DFT results

- Pb-doped 4H-SiC (P6₃mc, 3.0×10²¹ cm⁻³, 6.25% of C sites substituted), charge-neutral periodic doping, hexagonal site bonded to 4 silicon atoms, cell fixed to the undoped r2SCAN lattice, dopant site symmetry 3m, no spin-orbit interaction: r2SCAN (remark: not checked against measurements; the structure may be peculiar to so small a cell; another form is close in energy, and other methods may prefer it; the doped cell is a semimetal) calculated band centre of the second-lowest impurity band in the band gap above the VBM 2.08 eV, calculated lower edge of the second-lowest in-gap impurity band relative to the valence band maximum 1.49 eV, calculated maximum energy of the second-lowest defect band in the gap above the VBM 2.98 eV, filling of the second-lowest impurity band in the gap 81 %, fraction of the second-lowest impurity band in the gap localized on Pb 31 %, Pb-neighbor share of the second-lowest in-gap impurity band 25 %